Mg2ZnGa8 (P4/mmm); DFT (r2SCAN); calculated VBM–CBM gap: 0.00 eV
La₄YMg (P4/mmm); DFT (r2SCAN); calculated VBM–CBM gap: 0.00 eV
RaB2H6 (R3m); hybrid DFT (HSE06); calculated VBM–CBM gap: 4.81 eV
CaAgTaS₄ (Cmcm); hybrid DFT (HSE06); calculated VBM–CBM gap: 2.76 eV
Sc₃Bi₂Te (C2/m); r2SCAN+rVV10; calculated VBM–CBM gap: 0.00 eV
Sr2MgAl7 (P-4m2); DFT (r2SCAN); calculated VBM–CBM gap: 0.00 eV
C₁₂H₂₄CaCl₂N₆O₇ (C2); hybrid DFT (HSE06); calculated VBM–CBM gap: 5.80 eV
CeNi₅Sn (P6₃/mmc); DFT (r2SCAN); calculated VBM–CBM gap: 0.00 eV
Hf₄CuGe (I422); DFT (r2SCAN); calculated VBM–CBM gap: 0.00 eV
LiTaFeGe (F-43m); hybrid DFT (HSE06); calculated VBM–CBM gap: 1.59 eV
Ba₂YPuO₆ (C2/m); hybrid DFT (HSE06); calculated VBM–CBM gap: 3.11 eV
CsNaU₂O₇ (P4/mmm); DFT (r2SCAN); calculated VBM–CBM gap: 1.91 eV
SrYCuTe₃ (Pnma); hybrid DFT (HSE06); calculated VBM–CBM gap: 1.25 eV
MnInTiS₃ (Cmcm); hybrid DFT (HSE06); calculated VBM–CBM gap: 0.59 eV
cubic Lu₂Ge₂O₇; hybrid DFT (HSE06); calculated VBM–CBM gap: 5.29 eV
rhombohedral double perovskite Sr₂CrOsO₆; hybrid DFT (HSE06); calculated VBM–CBM gap: 2.23 eV
Cu₂SO₄ (Fddd); hybrid DFT (HSE06); calculated VBM–CBM gap: 3.00 eV
C16H48Si8 (P-1); r2SCAN+rVV10; calculated VBM–CBM gap: 3.76 eV
Na2CaPd2O6 (C2/m); hybrid DFT (HSE06); calculated VBM–CBM gap: 2.62 eV
MgInAlO₄ (P4₁22); DFT (r2SCAN); calculated VBM–CBM gap: 3.59 eV
Sr6Au2Ga (Fmmm); r2SCAN+rVV10; calculated VBM–CBM gap: 0.00 eV
Ba₃Nb₂O₇ (I4/mmm); hybrid DFT (HSE06); calculated VBM–CBM gap: 0.00 eV
Na₃CeSn₂S₆ (C2/m); hybrid DFT (HSE06); calculated VBM–CBM gap: 0.00 eV
Li₃Sm₂DySe₆ (C2/m); hybrid DFT (HSE06) (remark: 4f levels left out); calculated VBM–CBM gap: 2.24 eV